Computed values

## intermetallic MnPtCu2 in P4/mmm, point defect Zn_Pt, 1 in 8
PBEsol results
ΔE_sub: 1.21 eV